DFT results

Q: What does PBEsol give for trigonal Ga6P2BiSb3 (P3m1, trigonal)?
A: The reflectance at 589 nm is 44.91 %, the refractive index at 589 nm is 4.739, the extinction coefficient at 589 nm is 1.214, the refractive index at 193 nm is 0.855 and the extinction coefficient at 193 nm is 2.360.

Task: estimate the PBEsol result for orthorhombic MgGa2SnN4 (Amm2, orthorhombic).
Answer: reflectance at 589 nm 20.87 %, refractive index at 589 nm 2.635, extinction coefficient at 589 nm 0.325, refractive index at 193 nm 2.532 and extinction coefficient at 193 nm 1.578

Task: estimate the HSE06+BSE result for c-boron nitride (+2.4% shear strain between [110] and [001]).
Answer: reflectance at 589 nm 14.78 %, refractive index at 589 nm 2.249, refractive index at 193 nm 2.586 and extinction coefficient at 193 nm 0.000
As measured, unstrained BN (cubic, F-43m) has a refractive index of 2.12.

Task: estimate the HSE06+BSE result for trigonal Mg2SiO4 (dimagnesium silicate) (P-3m1, trigonal) (-2.25% uniaxial strain along [1-100]).
Answer: reflectance at 589 nm 7.152 % and refractive index at 589 nm 1.730
In the lab, unstrained Mg2SiO4 (forsterite) shows a refractive index of 1.67 (at 589 nm, single value for birefringent crystal).

Task: estimate the r²SCAN result for tetragonal InGaSe2 (P42/m, tetragonal).
Answer: reflectance at 589 nm 26.37 %, refractive index at 589 nm 3.016, extinction coefficient at 589 nm 0.505, refractive index at 193 nm 1.665 and extinction coefficient at 193 nm 1.620

Q: What does r²SCAN give for Sb2S2Te (I4/mmm)?
A: The reflectance at 589 nm is 59.41 %, the refractive index at 589 nm is 5.052, the extinction coefficient at 589 nm is 3.628, the refractive index at 193 nm is 1.159 and the extinction coefficient at 193 nm is 1.770.

Q: What does r²SCAN give for tetragonal PtNi8 (I4/mmm, tetragonal)?
A: The reflectance at 589 nm is 69.91 %, the refractive index at 589 nm is 2.346, the extinction coefficient at 589 nm is 4.471, the refractive index at 193 nm is 1.363 and the extinction coefficient at 193 nm is 1.936.

Q: What does v2-sregTM give for TiAl2 (Cmmm)?
A: The reflectance at 589 nm is 56.17 %, the refractive index at 589 nm is 3.132, the extinction coefficient at 589 nm is 3.393, the refractive index at 193 nm is 1.183 and the extinction coefficient at 193 nm is 3.166.

Task: estimate the r²SCAN result for trigonal TiCo2NiSi5 (P3m1, trigonal).
Answer: reflectance at 589 nm 40.16 %, refractive index at 589 nm 3.657, extinction coefficient at 589 nm 1.660, refractive index at 193 nm 1.918 and extinction coefficient at 193 nm 2.782

Q: What does PBEsol give for hexagonal V5Ni (P63/mmc, hexagonal)?
A: The reflectance at 589 nm is 62.58 %, the refractive index at 589 nm is 3.698, the extinction coefficient at 589 nm is 4.178, the refractive index at 193 nm is 0.978 and the extinction coefficient at 193 nm is 2.483.

Task: estimate the r2SCAN-L result for tetragonal CoNi3Ge2 (P4mm, tetragonal).
Answer: reflectance at 589 nm 58.27 %, refractive index at 589 nm 3.203, extinction coefficient at 589 nm 3.611, refractive index at 193 nm 1.345 and extinction coefficient at 193 nm 1.952

Task: estimate the LDA result for monoclinic Hg2Sn2S3Te (Cm, monoclinic).
Answer: reflectance at 589 nm 47.84 %, refractive index at 589 nm 3.703, extinction coefficient at 589 nm 2.506, refractive index at 193 nm 1.146 and extinction coefficient at 193 nm 1.730

Task: estimate the rSCAN result for HfB12 (Fm-3m).
Answer: reflectance at 589 nm 25.44 %, refractive index at 589 nm 1.333, extinction coefficient at 589 nm 1.307, refractive index at 193 nm 2.174 and extinction coefficient at 193 nm 1.601

Q: What does PBEsol give for orthorhombic Ca2MoO4 (Cmce, orthorhombic) (at 8 GPa) (remark: doubtful: two programs disagree under PBEsol)?
A: The reflectance at 589 nm is 4.663 % and the refractive index at 589 nm is 1.528.

Q: What does rev-vdW-DF2 give for HgMgSe2 (Pmmn)?
A: The reflectance at 589 nm is 39.26 %, the refractive index at 193 nm is 1.878 and the extinction coefficient at 193 nm is 1.593.

Q: What does LDA give for Ag6InSn (P-6m2)?
A: The reflectance at 589 nm is 76.56 %, the refractive index at 589 nm is 1.340, the extinction coefficient at 589 nm is 4.170, the refractive index at 193 nm is 1.019 and the extinction coefficient at 193 nm is 1.467.

Task: estimate the r2SCAN-L result for SrO4 (P2/m).
Answer: reflectance at 589 nm 0.146 %, refractive index at 589 nm 0.930, extinction coefficient at 589 nm 0.025, refractive index at 193 nm 1.724 and extinction coefficient at 193 nm 0.484

Task: estimate the PBEsol result for orthorhombic FeRhPt4 (Amm2, orthorhombic).
Answer: reflectance at 589 nm 70.64 %, refractive index at 589 nm 2.637, extinction coefficient at 589 nm 4.764, refractive index at 193 nm 1.143 and extinction coefficient at 193 nm 1.576

Q: What does HSE06 give for orthorhombic BaSr3O8 (Pmm2, orthorhombic)?
A: The reflectance at 589 nm is 6.030 %, the refractive index at 589 nm is 1.651, the extinction coefficient at 589 nm is 0.000, the refractive index at 193 nm is 1.805 and the extinction coefficient at 193 nm is 0.164.

Q: What does SCAN give for orthorhombic NaCuIn2Se4 (Ama2, orthorhombic)?
A: The reflectance at 589 nm is 22.31 %, the refractive index at 589 nm is 2.699, the extinction coefficient at 589 nm is 0.462, the refractive index at 193 nm is 2.130 and the extinction coefficient at 193 nm is 1.685.

Q: What does r²SCAN give for Lu2Mo2C3 (C2/m) (+0.75% biaxial strain in the (001) plane)?
A: The reflectance at 589 nm is 44.83 %, the refractive index at 589 nm is 3.279, the extinction coefficient at 589 nm is 2.338, the refractive index at 193 nm is 2.118 and the extinction coefficient at 193 nm is 2.037.

Q: What does MGGAC give for InB2 (P6/mmm)?
A: The reflectance at 589 nm is 94.84 %, the extinction coefficient at 589 nm is 5.483, the refractive index at 193 nm is 2.301 and the extinction coefficient at 193 nm is 0.944.

Task: estimate the r²SCAN result for ReFe4Co4Ni (P4mm).
Answer: reflectance at 589 nm 58.77 %, refractive index at 193 nm 0.969 and extinction coefficient at 193 nm 1.849

Q: What does r²SCAN give for orthorhombic In6AsSb5 (Pmmm, orthorhombic)?
A: The reflectance at 589 nm is 76.04 %, the refractive index at 589 nm is 2.924 and the refractive index at 193 nm is 0.383.

Task: estimate the r²SCAN result for tetragonal RuAl2 (I4/mmm, tetragonal) (+2% uniaxial strain along [110]).
Answer: reflectance at 589 nm 42.36 %, refractive index at 589 nm 4.541, extinction coefficient at 589 nm 0.900, refractive index at 193 nm 2.313 and extinction coefficient at 193 nm 2.556

Task: estimate the TPSS result for tetragonal Pt5GaAs (P4/mmm, tetragonal).
Answer: reflectance at 589 nm 64.74 %, refractive index at 589 nm 3.917, extinction coefficient at 589 nm 4.500, refractive index at 193 nm 2.021 and extinction coefficient at 193 nm 2.052

Q: What does r2SCAN+rVV10 give for B2 TiIr (at 4 GPa)?
A: The reflectance at 589 nm is 41.89 %, the refractive index at 589 nm is 3.588, the extinction coefficient at 589 nm is 1.910, the refractive index at 193 nm is 1.017 and the extinction coefficient at 193 nm is 2.657.

Q: What does PBEsol give for tetragonal Ta2VO6 (P42/mnm, tetragonal) (+3% biaxial strain in the (001) plane, other dimensions held) (remark: not the ground state)?
A: The reflectance at 589 nm is 14.74 %, the refractive index at 589 nm is 2.013, the extinction coefficient at 589 nm is 0.605, the refractive index at 193 nm is 1.940 and the extinction coefficient at 193 nm is 1.422.

Task: estimate the LDA result for tetragonal In3Lu4Ga (P4/mmm, tetragonal).
Answer: reflectance at 589 nm 57.48 %, refractive index at 589 nm 3.056, extinction coefficient at 589 nm 3.507, refractive index at 193 nm 0.883 and extinction coefficient at 193 nm 2.303

Task: estimate the rev-vdW-DF2 result for orthorhombic HNiS2 (Pmn21, orthorhombic) (on the lattice of HRhS2).
Answer: reflectance at 589 nm 44.43 %, refractive index at 589 nm 2.265, extinction coefficient at 589 nm 2.376, refractive index at 193 nm 1.684 and extinction coefficient at 193 nm 0.909

Task: estimate the PBEsol result for orthorhombic CuNiAgIn (Pmm2, orthorhombic) (on the lattice of CuAuAgIn).
Answer: reflectance at 589 nm 63.88 %, extinction coefficient at 589 nm 3.709, refractive index at 193 nm 0.919 and extinction coefficient at 193 nm 1.707

Task: estimate the r²SCAN result for orthorhombic RuAgCo (Pmm2, orthorhombic) (on the lattice of RuIrCo).
Answer: reflectance at 589 nm 66.89 %, refractive index at 589 nm 3.666, extinction coefficient at 589 nm 4.746, refractive index at 193 nm 1.032 and extinction coefficient at 193 nm 1.997